1. CdMgSSe (space group R3m, No. 160), -1.5% strain applied along the [0001] axis: MACE-MPA-0 (machine-learned potential) volume 26.5 Å^3/atom
2. Al4As3N (space group Pm-3m): PBEsol volume 16.0 Å^3/atom
3. Ba4Sn3Ge9 (space group Cm), -0.8% uniaxial strain along [001]: PBEsol volume 25.1 Å^3/atom
4. HgK2SiTe4 (space group I-42m, No. 121), +1.5% strain applied along the [001] axis: HSE06 volume 34.5 Å^3/atom
5. LuAl2CNO (space group R-3m): MACE-MPA-0+D3(BJ) (machine-learned potential) volume 11.6 Å^3/atom
6. BBrH5N (space group Cmc2_1, No. 36): SevenNet-l3i5+D3(BJ) (machine-learned potential) volume 10.5 Å^3/atom
7. Hg3MgSTe3 (space group R3m, No. 160): r2SCAN volume 32.7 Å^3/atom
8. In4Al3NAs6 (space group R3m), +4.5% biaxial strain in the (0001) plane: PBEsol volume 25.5 Å^3/atom